{"formula": "rhombohedral IrNi3Si4", "sg": "R3", "case": "manganese atom occupying a nickel lattice site (MnNi), 1/12 substitution", "xc": "MACE-MPA-0 (machine-learned potential)", "substitution energy E_sub [eV]": -0.19}
{"formula": "hexagonal CrRu2(10-10) surface", "sg": "P63/mmc", "case": "7.1 Å thick", "xc": "PBEsol", "work function φ [eV]": 4.38}
{"formula": "Fe5Si2Ge", "sg": "I4/mmm", "xc": "mBEEF", "remark": "doubtful: it includes the strain energy of another functional's geometry", "mixing energy relative to Fe5Si3 and Fe5Ge3 in the Im-3m structure [meV atom⁻¹]": 4.028}
{"formula": "monoclinic Zn3SSe2", "sg": "Cc", "xc": "PET-MAD-S 1.6 (machine-learned potential)", "volume [Å^3/atom]": 21.6}
{"formula": "tetragonal Ti2Ir", "sg": "I4/mmm", "xc": "LDA", "electronic DOS in a window of about ±0.2 eV centered on the Fermi energy [states/eV per atom]": 0.426, "avg. Fermi velocity v_F [10⁵ m/s]": 4.525}
{"formula": "rhombohedral Ba2AuO2Br", "sg": "R-3m", "xc": "r2SCAN+D4", "calculated VBM–CBM gap [eV]": 2.58}
{"formula": "orthorhombic Zr3InN", "sg": "Cmcm", "case": "neutral vacant indium site (VIn), simulation box of 30 atoms", "xc": "HISS", "electronic DOS in a window of about ±0.4 eV centered on the Fermi energy [states/eV per atom]": 0.437}
{"formula": "monoclinic Nb2WMo6(110) surface", "sg": "C2/m", "case": "8.4 Å thick", "xc": "WC", "remark": "doubtful: it includes the strain energy of another functional's geometry", "specific surface energy [J m⁻²]": 3.50}
{"formula": "monoclinic SnGePb3Si3", "sg": "Cm", "xc": "r2SCAN", "remark": "doubtful: the cell and its end members may not have kept one structure", "mixing energy relative to SnGeSi6 and SnGePb6 in the P-42m structure [meV atom⁻¹]": 168.7}
{"formula": "CoNi3Al3", "sg": "Imm2", "case": "(100) surface, 6.6 Å film", "xc": "PBEsol", "spin polarisation in the vicinity of the Fermi level [%]": -30.89, "largest atomic spin magnetic moment [μ_B]": 1.255}
{"formula": "triclinic MnFe5Pt2Ni8", "sg": "P1", "xc": "r2SCAN", "magnetization M [μB per atom]": 1.55}
{"formula": "tetragonal Zr2Co2Au(100) surface", "sg": "P4/mbm", "case": "6.9 Å thick", "xc": "HSE06", "electronic DOS in a window of about ±0.2 eV centered on the Fermi energy [states/eV per atom]": 0.617}